Calculated properties

Within RPBE ΔSCF on r2SCAN+rVV10 geometries, a surface Co atom (bonded to 9 Co, and to B and Cl of the adsorbate; 0.1 Å above the adsorbate-free surface's top heavy atom; one of 3 alike) beside the adsorbed product of the step BCl3 → BCl2* + Cl* on bare Co(0001) surface (adsorption density 1.19 nm⁻²) (remark: its lab check passed, but had no case like this; the product may have lower forms; about the mean of a spin-split line) is found to have a Co 2p3/2 CLS relative to the substrate component of -0.07 eV.